First-principles data

Compound, Space group, Theory, Reflectance (λ = 450 nm) [%], Reflectance (λ = 550 nm) [%], Reflectance (λ = 633 nm) [%], Reflectance (λ = 650 nm) [%]
MgNi3B, Pm-3m, DFT-r2SCAN, 44, 55, 62, 63
tetragonal Sr2Pd4AuGe3 (strontium palladium gold germanide), P-4m2, DFT-r2SCAN, 46, 56, 64, 66
Cu5ZnIn2, P4/mmm, DFT-r2SCAN, 59, 55, 47, 45
LaRh2Si2, I4/mmm, DFT-r2SCAN, 43, 43, 47, 47
tetragonal ordered IrGa0.2Al0.8, P4/mmm, DFT-r2SCAN, 41, 43, 47, 47
MgPt4CuGa2, R-3m, DFT-r2SCAN, 44, 48, 52, 56
monoclinic Sr2Pt2Au intermetallic, C2/c, DFT-r2SCAN, 43, 46, 47, 47
Au2In3, P63/mmc, DFT-r2SCAN, 77, 79, 76, 74